| compound | case | method | remark | result |
|---|---|---|---|---|
| the reaction Ni(iPr-amd)2* → Ni(iPr-amd)* + iPr-amd* on Al-terminated NiAl(100) | iPr-amd: N,N'-diisopropylacetamidinate | optB88-vdW//rev-vdW-DF2 | the same calculation in rev-vdW-DF2 missed its lab check; the path may rise further; only an estimate, as no saddle converged | transition-state energy relative to the gas-phase reactant -1.02 eV |
| reaction Si2Cl6* → SiCl2SiCl3* + Cl* on Ni-terminated δ-Ni2Si(100) (axes b < a < c) precovered with 3.8 Cl per nm² | 1.05 nm² cell | optB88-vdW//rev-vdW-DF2 | the same calculation in rev-vdW-DF2 missed its lab check on clean surfaces' barriers; the layer rearranges into a higher form than its reference, and a lower one may exist; any barrier to entering the layer is left out; DFT didn't follow the whole path | transition-state energy relative to the gas-phase reactant -0.81 eV |
| the reaction Rh(EtCp)(chd)* → Rh(EtCp)* + chd* on Rh(211) precovered with 7.9 NH per nm² | 1.78 nm² cell, chd: 1,3-cyclohexadiene | optB88-vdW//rev-vdW-DF2 | the same calculation in rev-vdW-DF2 missed its lab check on clean surfaces' barriers; any barrier to entering the layer is left out | transition-state energy relative to the gas-phase reactant -0.23 eV |
| bond scission in Rh(CH2CHCH2)(CO)2* to give Rh(CO)2* and CH2CHCH2* on the RhAl(110) slab terminated by Al and Rh and precovered with rhodium at 15.8 atoms/nm² | 1.01 nm² cell | r2SCAN+rVV10//rev-vdW-DF2 | the same calculation in rev-vdW-DF2 missed its lab check on clean surfaces' barriers; the saddle is mainly another motion than the bond's breaking | transition-state energy relative to the gas-phase reactant -2.87 eV |
| Ta(CH3)3Cl2* → Ta(CH2)(CH3)2Cl2* + H* on TaSi2(10-12), Si-terminated, 6.5 CH3 nm⁻² precoverage | 1.53 nm² cell | RPBE//rev-vdW-DF2 | the surface itself rearranges; the layer rearranges into a higher form than its reference, and a lower one may exist; a lower path, on which other bonds change too, may exist | transition-state energy relative to the gas-phase reactant 4.30 eV |
| the reaction Si2H6* → 2 SiH3* on Si-terminated PtSi(011) (axes b < a < c) precovered with 17.7 Pt per nm² | 1.58 nm² cell | r2SCAN+rVV10//rev-vdW-DF2 | the same calculation in rev-vdW-DF2 missed its lab check on clean surfaces' barriers; only an estimate, as no saddle converged; a reactant or product has no intact minimum | transition-state energy relative to the gas-phase reactant -0.42 eV |
| reaction Al(Cp)* → Al* + (Cp)* on Al/Ru-terminated RuAl(110) | - | RPBE//rev-vdW-DF2 | - | transition-state energy relative to the gas-phase reactant -1.24 eV |
| the reaction MoH2Cp2* → MoH2(Cp)* + (Cp)* on Mo(321) precovered with 10.8 O per nm² | 1.67 nm² cell | r2SCAN+rVV10//rev-vdW-DF2 | the same calculation in rev-vdW-DF2 missed its lab check on clean surfaces' barriers; the saddle has no imaginary mode on a rigid slab | transition-state energy relative to the gas-phase reactant -2.47 eV; transition-state energy relative to that on the clean surface, both referenced to the gas phase 2.59 eV |
| SiH(CH3)3_ads → SiH(CH3)2_ads + CH3_ads on the Ru(0001) slab (areal density of preadsorbed CH3 = 5.9 nm⁻²) | 1.02 nm² cell | r2SCAN+rVV10//rev-vdW-DF2 | the same calculation in rev-vdW-DF2 missed its lab check on clean surfaces' barriers; any barrier to entering the layer is left out; only an estimate, as no saddle converged | transition-state energy relative to the gas-phase reactant -0.04 eV |
| reaction AlH2(EtCp)* → AlH(EtCp)* + H* on Al-terminated Ni2Al3(10-11) | - | optB88-vdW//rev-vdW-DF2 | the same calculation in rev-vdW-DF2 missed its lab check | transition-state energy relative to the gas-phase reactant -2.11 eV |
| dissociation of adsorbed SiH2I2 into SiH2I* and I* on Si-terminated MoSi2(112) (tetragonal phase) bearing 2.4 (CH3)3CN per nm² | 1.65 nm² cell | rev-vdW-DF2 | this method missed its lab check on clean surfaces' barriers; any barrier to entering the layer is left out | transition-state energy relative to the gas-phase reactant 0.05 eV |
| the reaction Ru(CO)4* → Ru(CO)3* + CO* on Ru/Si-terminated CsCl-type RuSi(110) precovered with 5.1 Cl per nm² | 0.97 nm² cell | r2SCAN+rVV10//rev-vdW-DF2 | the same calculation in rev-vdW-DF2 missed its lab check on clean surfaces' barriers; the barrier may be too high, as the path starts above the reactants' lowest state; the saddle has no imaginary mode on a rigid slab; the layer rearranges into a higher form than its reference, and a lower one may exist | transition-state energy relative to the gas-phase reactant -2.59 eV |
| reaction O2* → 2 O* on Si-terminated Mo3Si(110) precovered with 17.0 O per nm² | 1.35 nm² cell | optB88-vdW//rev-vdW-DF2 | the same calculation in rev-vdW-DF2 missed its lab check on clean surfaces' barriers; the layer has a lower arrangement that the search missed; the surface itself rearranges; counts from the reactant's rearranged layer; the search may have missed a lower arrangement of the layer; may include a further rebuilding of the surface; any barrier to entering the layer is left out | transition-state energy relative to the gas-phase reactant -2.64 eV |
| SiH2I2* → SiH2I* + I* on Cl-precovered, Si-terminated NiSi2(111) (8.7 Cl/nm²) | 1.15 nm² cell | r2SCAN+rVV10//rev-vdW-DF2 | the same calculation in rev-vdW-DF2 missed its lab check on clean surfaces' barriers; the barrier may be too high, as the path starts above the reactants' lowest state; the surface itself rearranges; the layer rearranges into a higher form than its reference, and a lower one may exist | transition-state energy relative to the gas-phase reactant 2.32 eV |
| bond scission in SiH3CH3* to give CH3* and SiH3* on Si-terminated CoSi2(111) with a pre-existing Co adlayer of 5.4 atoms per nm² | 1.12 nm² cell | r2SCAN+rVV10//rev-vdW-DF2 | the same calculation in rev-vdW-DF2 missed its lab check on clean surfaces' barriers; may include the slab's own magnetism; only an estimate, as no saddle converged | transition-state energy relative to the gas-phase reactant -1.19 eV |
| the reaction SiH3N(CH3)2* → SiH2N(CH3)2* + H* on Si-terminated MnP-type RhSi(011) (axes b < a < c) precovered with 3.8 PF3 per nm² | 1.58 nm² cell | optB88-vdW//rev-vdW-DF2 | the same calculation in rev-vdW-DF2 missed its lab check on clean surfaces' barriers; the layer rearranges into a higher form than its reference, and a lower one may exist | transition-state energy relative to the gas-phase reactant -0.85 eV; transition-state energy relative to that on the clean surface, both referenced to the gas phase 0.78 eV |
| the reaction Ir(C2H4)2(Cp)* → Ir(C2H4)(Cp)* + C2H4* on Ir(111) precovered with 1.9 (Cp) per nm² | 1.61 nm² cell | RPBE//rev-vdW-DF2 | the layer has a lower arrangement that the search missed; the barrier may be too high, as the path starts above the reactants' lowest state | transition-state energy relative to the gas-phase reactant 2.63 eV |
| reaction ScCp2Cl* → Sc(cyclo[CCHCHCHCH])CpCl* + H* on Al/Sc-terminated Al3Sc(111) precovered with 6.9 Cl per nm² | 2.03 nm² cell | rev-vdW-DF2 | this method missed its lab check on clean surfaces' barriers; any barrier to entering the layer is left out | transition-state energy relative to the gas-phase reactant 0.01 eV |
| N loss from HCN* to give CH* and N* on the Si-terminated (112) facet of tetragonal-phase WSi2 already covered by 12.1 N adatoms per nm² | 1.24 nm² cell | r2SCAN+rVV10//rev-vdW-DF2 | the same calculation in rev-vdW-DF2 missed its lab check on clean surfaces' barriers; the layer has a lower arrangement that the search missed; the barrier may be too high, as the path starts above the reactants' lowest state; the saddle has no imaginary mode on a rigid slab; the surface itself rearranges; counts from the reactant's rearranged layer; the top may be too high, as its layer is in a higher form than the reactant's; may include a further rebuilding of the surface; a lower path, on which other bonds change too, may exist; the barrier may be too low, as DFT didn't follow the whole path; any barrier to entering the layer is left out | transition-state energy relative to the gas-phase reactant -0.54 eV |
| the reaction Al(hfac)Cl2* → AlCl2* + hfac* on Al/Cu-terminated θ-CuAl2(101) | hfac: hexafluoroacetylacetonate | RPBE//rev-vdW-DF2 | DFT didn't follow the whole path | transition-state energy relative to the gas-phase reactant 1.16 eV |
| transfer of one hydrogen atom from SiH2Cl2* to the surface, leaving SiHCl2*, on NiSi(111) (Ni/Si-terminated, 8.6 preadsorbed CO/nm²) | 1.16 nm² cell | optB88-vdW//rev-vdW-DF2 | the same calculation in rev-vdW-DF2 missed its lab check on clean surfaces' barriers; the barrier may be too high, as the path starts above the reactants' lowest state | transition-state energy relative to the gas-phase reactant 1.00 eV; transition-state energy relative to that on the clean surface, both referenced to the gas phase 1.22 eV |
| the reaction SiH3Cl* → SiH3* + Cl* on Si-terminated NbSi2(10-12) precovered with 7.8 CH3O per nm² | 1.53 nm² cell | RPBE//rev-vdW-DF2 | the saddle has no imaginary mode on a rigid slab; the surface itself rearranges; the layer rearranges into a higher form than its reference, and a lower one may exist; the barrier may be too low, as DFT didn't follow the whole path | transition-state energy relative to the gas-phase reactant 3.06 eV |